With HSE06 ΔSCF on r2SCAN+rVV10 geometries, we obtain for a Cl atom (bonded to Al; accepting 3 H bonds from N; one of 2 alike) of intact adsorbed AlCl3 on (NH₂ + H)/AlN(101̄0) (one Al-NH₂ bond per top Al, one N-H bond per top N) (surface concentration Γ = 1.08 nm⁻²) (remark: not checked against measurements) a ΔBE(Cl 2p3/2) vs. Cl bonded to Al in AlCl₃(g) of -4.31 eV.